First-principles data

Q: What does strained cells' levels (r2SCAN, without spin-orbit coupling) give for CuAu-ordered copper indium sulfide?
A: The holes' deformation potential is 1.5 eV.

Task: estimate the r2SCAN result for tetragonal Pb$_4$MnTi$_3$O$_{12}$ (I4mm).
Answer: shear modulus 56 GPa and Young's modulus 139 GPa

Q: What does HSE06 give for orthorhombic Si$_2$ON$_2$ (disilicon dinitride oxide) (Aea2)?
A: The calculated least direct gap is 6.93 eV.

Task: estimate the r2SCAN result for orthorhombic Na$_2$BaAgCd$_2$P$_3$ (C222$_1$).
Answer: electrons' distance to the next band at their edge 0.76 eV, holes' least distance to the next band, among the states near their edge 0.08 eV, hole mass in the lightest direction 0.13 mₑ, hole mass in the heaviest direction 1.68 mₑ, distance from the holes' edge to the other spin's 0.00 eV and holes' distance to the next band at their edge 0.15 eV

Q: What does perturbation theory (r2SCAN) give for Tl3GeTe3 (R-3) (temperature: 600, bands: hse06, carriers: holes, doping: 19)?
A: The electronic permittivity, as AMSET was given it is 13.8.

Q: What does r2SCAN give for orthorhombic AgAsSe (Pna2$_1$)?
A: The formation energy is -0.01 eV/atom.

Task: estimate the G0W0 with spin-orbit coupling result for Sr2SiB2O7 (P-421m).
Answer: calculated band gap 8.22 eV

Q: What does r2SCAN give for tetragonal TiCo$_4$Be$_3$ (P4/mmm) (spin-orbit: if heavy)?
A: The resistivity at 300 K of a square wire 8 nm wide in r2SCAN, with any correction for spin-orbit coupling is 13.6 μΩ cm.

Task: estimate the r2SCAN+rVV10 result for Sc5SiTe5 (C2/m).
Answer: volume 26.1 Å³/atom

Q: What does r2SCAN+rVV10 give for trigonal Ag$_2$Mg$_5$Cd$_3$I$_{18}$ (P321)?
A: The density is 5.07 g/cm³, the energy above competing phases is 15 meV/atom and the cohesive energy is 2.53 eV/atom.

Q: What does r2SCAN give for tetragonal TiSn$_3$O$_5$ (P4mm)?
A: The formation energy is -1.98 eV/atom.

Task: estimate the r2SCAN+U+rVV10 result for the (210) surface plane of cubic MnCl$_2$ (manganese chloride) (Fd-3m).
Answer: surface energy 0.43 J/m2

Task: estimate the derived from harmonic phonons (r2SCAN+U, with PBEsol+U's Born charges) result for CrMoF6 (R-3).
Answer: harmonic heat capacity per volume at 298 K by r2SCAN+U 2.60 MJ/(m³·K)

Q: What does r2SCAN give for Rh4BeSi2 (Pnma)?
A: The rise of the highest Raman-active line for 1% of linear compression is 23.4 cm⁻¹.

Task: estimate the r2SCAN+U result for rhombohedral LiUF$_6$ (R-3).
Answer: density 5.28 g/cm³ and energy above competing phases -66 meV/atom

Q: What does r2SCAN give for the (0001) surface of KNbO2 (P63/mmc) (remark: may be polar)?
A: The surface energy is 1.99 J/m2.

Q: What does r2SCAN+rVV10 give for orthorhombic K$_8$Ag$_4$InAl$_3$As$_8$ (Pccm)?
A: The bulk modulus is 34 GPa.

Task: estimate the r2SCAN+rVV10 result for ZnInN2 (I-42d).
Answer: plasma frequency along a 4.17 eV, plasma frequency along b 4.17 eV, plasma frequency along c 4.52 eV and highest plasma frequency of any direction 4.52 eV

Q: What does r2SCAN give for monoclinic IrSi$_4$As$_2$ (Cm)?
A: The net magnetic moment is 0.00 μB/atom.

Task: estimate the r2SCAN result for Nb2CuZn3 (P63/mmc).
Answer: volume 14.4 Å³/atom

Task: estimate the r2SCAN result for rhombohedral Ba$_2$Mg$_{17}$ (R-3m).
Answer: density 2.27 g/cm³, energy above competing phases -9 meV/atom, cohesive energy 1.82 eV/atom and states at Fermi level 0.53 per eV per atom

Task: estimate the phonons at Γ and the response to a field (r2SCAN) result for ScAlCO (R-3m) (temperature: 300, bands: hse06, carriers: holes, doping: 19).
Answer: static permittivity, as AMSET was given it 21.8 and polar phonon's effective energy 71 meV

Task: estimate the r2SCAN result for tetragonal Sr$_4$YRh$_5$Al$_{20}$Si$_{10}$ (P4/m).
Answer: density 4.05 g/cm³, energy above competing phases 5 meV/atom, cohesive energy 4.51 eV/atom and states at Fermi level 0.23 per eV per atom

Task: estimate the r2SCAN result for rhombohedral Hf$_4$NH$_5$ (R-3m).
Answer: density 12.22 g/cm³, energy above competing phases 21 meV/atom, cohesive energy 4.99 eV/atom and states at Fermi level 0.20 per eV per atom

Q: What does Ziman's formula (on r2SCAN's electron-phonon coupling, with PBEsol's spin-orbit correction) give for trigonal Pt$_3$Te$_4$ (P-3m1) (spin-orbit: if heavy)?
A: The rise of the phonon-limited resistivity with temperature at 300 K in r2SCAN, with any correction for spin-orbit coupling is 0.347 % per K.

Task: estimate the isotropic Eliashberg theory in r2SCAN result for hexagonal HfTi$_2$TaN$_4$ (P-6m2).
Answer: superconducting temperature by isotropic Eliashberg theory 7.1 K

Task: estimate the HSE06 result for trigonal Ge$_6$W$_8$Mo$_3$As$_6$Te$_5$Se$_2$S$_{15}$ (P3).
Answer: calculated least direct gap 0.80 eV

Q: What does r2SCAN give for ZrNb7 (Im-3m)?
A: The net magnetic moment is 0.00 μB/atom.

Task: estimate the r2SCAN result for cubic FeScI (F-43m) (ISPIN = 1).
Answer: density 6.97 g/cm³ and cohesive energy 3.13 eV/atom

Q: What does LDA give for PdGa2 (Fm-3m)?
A: The volume is 16.6 Å³/atom.

Q: What does r2SCAN give for orthorhombic DyPtAl (Pnma)?
A: The volume is 19.4 Å³/atom.

Task: estimate the r2SCAN+U result for tetragonal FeAuO$_2$ (P4$_1$2$_1$2).
Answer: net magnetic moment 0.00 μB/atom